Simulation summary

Formula & Symmetry & Functional & Energy of formation [eV/atom] \\
\hline
YNiSi$_2$ & Cmcm & r2SCAN & -0.87 \\
AcAuSi & P6$_3$/mmc & r2SCAN & -0.90 \\
La$_4$MnSn$_8$ & Pmm2 & r2SCAN & -0.67 \\
LaCu$_2$Sn$_2$ & I4/mmm & r2SCAN & -0.48 \\
KPaBr5 & C2/c & r²SCAN+rVV10 & -1.74 \\
Cs$_2$RbMnCl$_6$ & I4/mmm & r²SCAN+U+rVV10 & -1.90 \\
LaCuAg$_2$ & C2/c & r2SCAN & -0.20 \\
C$_{14}$H$_{14}$N$_2$O$_4$ & P$\bar{1}$ & r²SCAN+rVV10 & -0.29 \\